Computed values

At the DFT-r2SCAN level, an O atom (bonded to 2 In and 1 Zn; 3.56 Å from the defect) at an O vacancy (charge +2; the missing O was bonded to 4 In; nearest metals In at 2.4 Å, In at 2.6 Å, In at 2.6 Å, In at 2.7 Å and Ga at 3.8 Å) in amorphous phase of In-Ga-Zn-O with 3:2:1 cation stoichiometry (remark: not checked against measurements; a learned potential made the glass; without the cell's charged background, about 0.2 eV higher per unit of positive charge; with the core hole its sign may differ) shows an O 1s binding energy shift in the initial-state approximation, relative to the O mean in the pristine film of -0.53 eV and a defect-induced initial-state shift in the O 1s binding energy of the same atom of 0.14 eV.

According to unimolecular rate theory on PBE0-D3(BJ), gaseous Ru(dmpd)2 (10 Pa in 100 Pa of N2, dmpd: 2,4-dimethylpentadienyl) (remark: the same calculation in ωB97M-V missed its lab check on main-group rates) has a log10 of the upper-bound overall first-order rate of one-step unimolecular decomposition in s⁻¹ at 100 °C of -32.9, a log10 of the upper-bound overall first-order rate of one-step unimolecular decomposition in s⁻¹ at 200 °C of -21.3, a log10 of the upper-bound overall first-order rate of one-step unimolecular decomposition in s⁻¹ at 300 °C of -13.8, a log10 of the upper-bound overall first-order rate of one-step unimolecular decomposition in s⁻¹ at 400 °C of -8.5 and a T(k_tot,upper = 0.01 s⁻¹) for one-step unimolecular decomposition of 595 °C.

According to HSE06 on r²SCAN+rVV10 geometries, a 180° ferroelectric domain wall lying in the (31-40) plane of wurtzite AlN (IDB* inversion domain boundary, kinks every 3½ unit cells, wall step by motion of these kinks, biaxial strain of +3% normal to the c axis) (remark: not checked against measurements; small changes of the gap are unreliable) has a computed band-gap energy (of a single domain, on the supercell's k-mesh) of 4.99 eV, a computed band-gap energy (with the walls, on the supercell's k-mesh) of 4.89 eV, a valence band maximum referenced to the monodomain VBM of 0.07 eV and a CBM shift with respect to the single domain of -0.03 eV.

At the rev-vdW-DF2 level, the band of the bend of OH bonded to two Hf (the higher in wavenumber of 2 such; 2 modes per cell) at the reacting site before the step O-H* + HfBr4 → O-HfBr3* + HBr on hydroxylated monoclinic HfO2(-111), with 2.3 terminal OH and 2.3 bridging OH per nm² (1.3 nm² cell) (remark: such values missed their lab check in r2SCAN+rVV10) shows an intensity-weighted harmonic frequency ΣI_iω_i/ΣI_i of 1075 cm-1.

According to ωB97X-D3(BJ), the pre-reaction complex of the gas-phase protolysis AlCl3 + CH3OH → Al(CH3O)Cl2 + HCl (total electron spin 0) has a H-Cl bond distance (bond that forms during the reaction) of 2.94 Å and a hydrogen-chlorine bond order from Mayer analysis for the bond that the reaction forms of 0.00.

According to HSE06 on r²SCAN geometries, an In atom (bonded to 5 O; to 6 O without the defect; 3.88 Å from the defect) at an O vacancy (charge +2; the missing O was bonded to 4 In; nearest metals In at 1.8 Å, In at 2.3 Å, In at 2.7 Å, In at 2.7 Å and In at 3.4 Å) in non-crystalline In-Zn oxide of metal composition In:Zn = 1:1 (remark: such values missed their lab check, which had only other elements; a learned potential made the glass; the structure isn't a minimum in HSE06; includes a lasting rearrangement of the glass) has a nuclear quadrupole interaction constant C_Q(¹¹⁵In) of -126 MHz.

At the DFT-r2SCAN level, a Zn atom (bonded to 4 O; 2.61 Å from the defect) at an O vacancy holding two H (charge 0; as two H on metals; the missing O was bonded to 2 In and 2 Ga; nearest metals Ga at 1.7 Å, Ga at 2.2 Å, In at 2.4 Å, In at 2.4 Å and Zn at 3.6 Å) in amorphous phase of In-Ga-Zn-O with 4:2:3 cation stoichiometry (remark: not checked against measurements; a learned potential made the glass; with the core hole its sign may differ) shows a Zn 1s binding energy shift in the initial-state approximation, relative to the Zn mean in the pristine film of 0.32 eV and a defect-induced initial-state shift in the Zn 1s binding energy of the same atom of -0.03 eV.

At the rev-vdW-DF2 level, the band of the rock of CH3 bonded to N (the 2nd highest in wavenumber of 3 such; 2 modes per cell) at the reacting site after the step Si-H* + HfCp(NMe2)3 → Si-Hf(C5H5)(NMe2)2* + HNMe2 on H-saturated Si(100)-2×1 (two H per dimer, one on each Si) (1.2 nm² supercell) (remark: not checked against measurements; the product may have lower forms) shows an infrared intensity I_⊥ (per cell, field perpendicular to the surface plane) of 2.7 km/mol.

According to DFT-r2SCAN, cerium(IV) oxide (#225) (CaF2-type, under uniaxial tensile stress along [110]) (remark: past the first instability in r2SCAN) has a strain energy at 15% tensile strain of 110.6 meV atom⁻¹, a strain energy at 17.5% tensile strain of 142.3 meV atom⁻¹, a strain energy at 20% tensile strain of 175.7 meV atom⁻¹, a strain energy at 22.5% tensile strain of 210.4 meV atom⁻¹, a strain energy at 25% tensile strain of 245.8 meV atom⁻¹ and a strain energy at 27.5% tensile strain of 281.6 meV atom⁻¹.

At the ωB97M-V//ωB97X-D3(BJ) level, gaseous Ir(OMe)2 (name: dimethoxoiridium) (remark: a ground state's spin is unsure) shows a 2S+1 (ground state) of 2.

According to DFT-r2SCAN, polar orthorhombic (Pca21) ZrO2 with N on 3.12% of the anion sites and F on 3.12% of the anion sites (fully relaxed Zr32O60N2F2 supercell, single-domain, x_1 along the long axis and x_3 along P, with P referenced to fluorite) (remark: not checked against measurements) has a stiffness tensor element c44 of 83 GPa, a stiffness tensor element c55 of 82 GPa and a stiffness tensor element c66 of 117 GPa.

According to PBE0-D3(BJ)//ωB97X-D3(BJ), the gas-phase ion-pair formation e⁻ + GaH(OtBu) → GaH⁻ + OtBu⁺ (rearranged) + e⁻ (remark: not checked against measurements) has a thermochemical threshold at 0 K of 8.08 eV.